| compound | case | functional | remark | result |
|---|---|---|---|---|
| InGaZnO4 in the amorphous phase | O atom (neighbours Ga at 1.85 Å (which has 4 O), Zn at 2.05 Å (4 O), Zn at 2.13 Å (5 O), In at 2.15 Å (5 O); 3.01 Å from the defect) at an O vacancy (charge 0; the missing O was bonded to 1 In, 1 Ga and 1 Zn; nearest metals Ga at 1.8 Å, In at 2.1 Å, Zn at 2.4 Å, Ga at 2.8 Å and Ga at 3.2 Å), broadened by 1 eV, energy scale aligned to the experimental peak of ZnO | LAK with a full core hole on r2SCAN geometries | not checked against measurements; a learned potential made the glass; it may ionize in a larger cell | X-ray absorption cross-section σ at O K-edge peak 1 of 5 1.12 Mb; maximum cross-section σ_max of O K-edge absorption peak 2 of 5 1.06 Mb; peak absorption cross section σ_peak at the oxygen K edge (3rd peak out of 5) 0.70 Mb; σ_abs at the 4th of 5 O K-edge maxima 0.56 Mb; σ_abs at the 5th of 5 O K-edge maxima 0.45 Mb |
| amorphous phase of In-Ga-Zn-O with 5:1:6 cation stoichiometry | O atom (neighbours Ga at 1.94 Å (which has 5 O), Zn at 1.99 Å (5 O), In at 2.07 Å (6 O), In at 2.20 Å (5 O)), quenched configuration 3, free of defects, after an energy-lowering rearrangement, broadening width 1 eV, measured ZnO peak used as the energy calibration standard | LAK with a full core hole on r2SCAN geometries | not checked against measurements; a learned potential made the glass | X-ray absorption cross-section σ at O K-edge peak 1 of 2 0.80 Mb; maximum cross-section σ_max of O K-edge absorption peak 2 of 2 0.90 Mb |
| In2O3 in the amorphous phase | mean spectrum of 8 random O atoms, sample 2, generated by quenching, no defect introduced, smeared by 1 eV, energy axis anchored to the peak position measured for ZnO | r2SCAN with half a core hole | not checked against measurements; a learned potential made the glass | X-ray absorption cross-section σ at O K-edge peak 1 of 2 0.99 Mb; maximum cross-section σ_max of O K-edge absorption peak 2 of 2 0.91 Mb |
| amorphous phase of In-Ga-Zn-O with 1:3:6 cation stoichiometry | O atom (neighbours Ga at 1.90 Å (which has 3 O), Ga at 1.90 Å (4 O), Zn at 2.01 Å (4 O); 2.37 Å from the defect) at an O vacancy (charge 0; the missing O was bonded to 1 Ga and 3 Zn; nearest metals Zn at 2.1 Å, Zn at 2.1 Å, Zn at 2.5 Å, Ga at 2.6 Å and Ga at 3.1 Å), broadened by 1 eV, energy scale aligned to the experimental peak of ZnO | r2SCAN with a full core hole | not checked against measurements; a learned potential made the glass | X-ray absorption cross-section σ at O K-edge peak 1 of 2 1.22 Mb; maximum cross-section σ_max of O K-edge absorption peak 2 of 2 0.47 Mb |
| amorphous phase of In-Ga-Zn-O with 1:3:2 cation stoichiometry | O atom (neighbours Ga at 1.84 Å (which has 4 O), Ga at 1.93 Å (5 O), Zn at 2.04 Å (5 O)), sample 1, generated by quenching, no defect introduced, smeared by 1 eV, energy axis anchored to the peak position measured for ZnO | r2SCAN with half a core hole | not checked against measurements; a learned potential made the glass | X-ray absorption cross-section σ at O K-edge peak 1 of 6 0.83 Mb; maximum cross-section σ_max of O K-edge absorption peak 2 of 6 0.96 Mb; peak absorption cross section σ_peak at the oxygen K edge (3rd peak out of 6) 0.90 Mb; σ_abs at the 4th of 6 O K-edge maxima 0.86 Mb; σ_abs at the 5th of 6 O K-edge maxima 0.84 Mb; σ_abs at the 6th of 6 O K-edge maxima 0.67 Mb |
| amorphous phase of In-Ga-Zn-O with 2:1:2 cation stoichiometry | O atom (neighbours Zn at 1.85 Å (which has 4 O), Zn at 1.90 Å (4 O), In at 2.11 Å (5 O)), sample 4, generated by quenching, no defect introduced, smeared by 1 eV, energy axis anchored to the peak position measured for ZnO | r2SCAN with half a core hole | not checked against measurements; a learned potential made the glass | X-ray absorption cross-section σ at O K-edge peak 1 of 2 1.14 Mb; maximum cross-section σ_max of O K-edge absorption peak 2 of 2 0.91 Mb |
| amorphous In-Zn oxide (In:Zn = 1:3) | O atom (neighbours Zn at 1.88 Å (which has 4 O), Zn at 2.07 Å (5 O), Zn at 2.14 Å (4 O), In at 2.22 Å (5 O)), defect-free, quenched sample 1, 1 eV broadening, energy scale calibrated to ZnO's measured peak | LAK with a full core hole on r2SCAN geometries | not checked against measurements; a learned potential made the glass | X-ray absorption cross-section σ at O K-edge peak 1 of 3 0.89 Mb; maximum cross-section σ_max of O K-edge absorption peak 2 of 3 0.71 Mb; peak absorption cross section σ_peak at the oxygen K edge (3rd peak out of 3) 0.65 Mb |
| amorphous phase of In-Ga-Zn-O with 3:1:1 cation stoichiometry | O atom (neighbours In at 2.09 Å (which has 5 O), In at 2.12 Å (5 O), In at 2.12 Å (5 O); 2.35 Å from the defect) at an O vacancy (charge 0; the missing O was bonded to 3 In and 1 Ga; nearest metals In at 1.7 Å, Ga at 1.7 Å, In at 2.6 Å, In at 2.8 Å and In at 3.5 Å), broadened by 1 eV, energy scale aligned to the experimental peak of ZnO | r2SCAN with half a core hole | not checked against measurements; a learned potential made the glass | X-ray absorption cross-section σ at O K-edge peak 1 of 4 1.18 Mb; maximum cross-section σ_max of O K-edge absorption peak 2 of 4 0.68 Mb; peak absorption cross section σ_peak at the oxygen K edge (3rd peak out of 4) 0.65 Mb; σ_abs at the 4th of 4 O K-edge maxima 0.64 Mb |
| Ga2O3 in the amorphous phase | O atom (of a hydroxyl; neighbours Ga at 1.88 Å (which has 4 O), Ga at 1.99 Å (5 O); H at 0.983 Å; 0.98 Å from the defect) at interstitial H (charge +1; as a hydroxyl; nearest metals Ga at 2.4 Å, Ga at 2.5 Å, Ga at 2.7 Å, Ga at 3.1 Å and Ga at 3.3 Å), broadened by 1 eV, energy scale aligned to the experimental peak of ZnO | LAK with a full core hole on r2SCAN geometries | not checked against measurements; a learned potential made the glass; includes a lasting rearrangement of the glass | X-ray absorption cross-section σ at O K-edge peak 1 of 3 1.60 Mb; maximum cross-section σ_max of O K-edge absorption peak 2 of 3 0.98 Mb; peak absorption cross section σ_peak at the oxygen K edge (3rd peak out of 3) 0.80 Mb |
| amorphous phase of In-Ga-Zn-O with 4:2:3 cation stoichiometry | O atom (neighbours Zn at 1.86 Å (which has 4 O), Zn at 1.94 Å (4 O), In at 2.06 Å (4 O)), sample 3, generated by quenching, no defect introduced, smeared by 1 eV, energy axis anchored to the peak position measured for ZnO | r2SCAN with half a core hole | not checked against measurements; a learned potential made the glass | X-ray absorption cross-section σ at O K-edge peak 1 of 3 0.76 Mb; maximum cross-section σ_max of O K-edge absorption peak 2 of 3 1.45 Mb; peak absorption cross section σ_peak at the oxygen K edge (3rd peak out of 3) 0.54 Mb |
| amorphous In-Ga-Zn oxide (In:Ga:Zn = 2:1:1) | O atom (neighbours Zn at 1.88 Å (which has 4 O), Zn at 1.89 Å (4 O), In at 2.09 Å (6 O)), defect-free, quenched sample 3, 1 eV broadening, energy scale calibrated to ZnO's measured peak | r2SCAN with half a core hole | not checked against measurements; a learned potential made the glass | X-ray absorption cross-section σ at O K-edge peak 1 of 3 0.82 Mb; maximum cross-section σ_max of O K-edge absorption peak 2 of 3 1.10 Mb; peak absorption cross section σ_peak at the oxygen K edge (3rd peak out of 3) 1.14 Mb |
| amorphous In-Ga mixed oxide with a molar In-to-Ga ratio of 3:1 | O atom (neighbours In at 2.11 Å (which has 4 O), In at 2.19 Å (6 O), In at 2.27 Å (6 O), In at 2.45 Å (5 O); 2.59 Å from the defect) at an O vacancy (charge +2; the missing O was bonded to 3 In; nearest metals In at 2.3 Å, In at 2.5 Å, In at 2.6 Å, In at 2.6 Å and Ga at 3.5 Å), broadened by 1 eV, energy scale aligned to the experimental peak of ZnO | r2SCAN with half a core hole | not checked against measurements; a learned potential made the glass | X-ray absorption cross-section σ at O K-edge peak 1 of 4 1.07 Mb; maximum cross-section σ_max of O K-edge absorption peak 2 of 4 0.81 Mb; peak absorption cross section σ_peak at the oxygen K edge (3rd peak out of 4) 0.79 Mb; σ_abs at the 4th of 4 O K-edge maxima 0.35 Mb |
| amorphous phase of In-Ga-Zn-O with 3:1:2 cation stoichiometry | O atom (neighbours Ga at 1.83 Å (which has 4 O), Zn at 2.08 Å (4 O), In at 2.18 Å (6 O), In at 2.35 Å (6 O)), quenched configuration 2, free of defects, after an energy-lowering rearrangement, broadening width 1 eV, measured ZnO peak used as the energy calibration standard | LAK with a full core hole on r2SCAN geometries | not checked against measurements; a learned potential made the glass | X-ray absorption cross-section σ at O K-edge peak 1 of 2 1.19 Mb; maximum cross-section σ_max of O K-edge absorption peak 2 of 2 0.70 Mb |
| amorphous In-Ga mixed oxide with a molar In-to-Ga ratio of 1:1 | O atom (neighbours Ga at 1.89 Å (which has 5 O), In at 2.02 Å (6 O), In at 2.19 Å (5 O)), sample 1, generated by quenching, no defect introduced, smeared by 1 eV, energy axis anchored to the peak position measured for ZnO | r2SCAN with half a core hole | not checked against measurements; a learned potential made the glass | X-ray absorption cross-section σ at O K-edge peak 1 of 3 0.98 Mb; maximum cross-section σ_max of O K-edge absorption peak 2 of 3 0.73 Mb; peak absorption cross section σ_peak at the oxygen K edge (3rd peak out of 3) 0.82 Mb |
| amorphous phase of In-Ga-Zn-O with 5:1:3 cation stoichiometry | O atom (neighbours Zn at 1.94 Å (which has 4 O), In at 2.19 Å (6 O), In at 2.22 Å (6 O), In at 2.22 Å (6 O)), sample 3, generated by quenching, no defect introduced, smeared by 1 eV, energy axis anchored to the peak position measured for ZnO | r2SCAN with half a core hole | not checked against measurements; a learned potential made the glass | X-ray absorption cross-section σ at O K-edge peak 1 of 3 0.82 Mb; maximum cross-section σ_max of O K-edge absorption peak 2 of 3 0.93 Mb; peak absorption cross section σ_peak at the oxygen K edge (3rd peak out of 3) 0.93 Mb |
| amorphous phase of In-Ga-Zn-O with 1:2:1 cation stoichiometry | O atom (neighbours In at 2.07 Å (which has 6 O), In at 2.09 Å (6 O), In at 2.12 Å (5 O)), sample 1, generated by quenching, no defect introduced, smeared by 1 eV, energy axis anchored to the peak position measured for ZnO | r2SCAN with half a core hole | not checked against measurements; a learned potential made the glass | X-ray absorption cross-section σ at O K-edge peak 1 of 3 1.10 Mb; maximum cross-section σ_max of O K-edge absorption peak 2 of 3 1.02 Mb; peak absorption cross section σ_peak at the oxygen K edge (3rd peak out of 3) 0.48 Mb |
| amorphous phase of In-Ga-Zn-O with 10:1:1 cation stoichiometry | O atom (neighbours Zn at 1.99 Å (which has 4 O), In at 2.17 Å (5 O), In at 2.28 Å (6 O), In at 2.38 Å (6 O); 2.6 Å from the defect) at an O vacancy (charge +2; the missing O was bonded to 3 In; nearest metals In at 2.4 Å, In at 2.6 Å, In at 2.9 Å, In at 2.9 Å and Zn at 3.2 Å), broadened by 1 eV, energy scale aligned to the experimental peak of ZnO | r2SCAN with half a core hole | not checked against measurements; a learned potential made the glass | X-ray absorption cross-section σ at O K-edge peak 1 of 2 1.22 Mb; maximum cross-section σ_max of O K-edge absorption peak 2 of 2 0.89 Mb |
| amorphous phase of In-Ga-Zn-O with 4:1:1 cation stoichiometry | O atom (neighbours In at 2.06 Å (which has 5 O), In at 2.12 Å (5 O), In at 2.14 Å (5 O); 2.24 Å from the defect) at an O vacancy (charge +2; the missing O was bonded to 4 In; nearest metals In at 2.3 Å, In at 2.3 Å, In at 2.5 Å, In at 2.6 Å and Ga at 3.7 Å), broadened by 1 eV, energy scale aligned to the experimental peak of ZnO | r2SCAN with a full core hole | not checked against measurements; a learned potential made the glass | X-ray absorption cross-section σ at O K-edge peak 1 of 3 1.15 Mb; maximum cross-section σ_max of O K-edge absorption peak 2 of 3 0.69 Mb; peak absorption cross section σ_peak at the oxygen K edge (3rd peak out of 3) 0.52 Mb |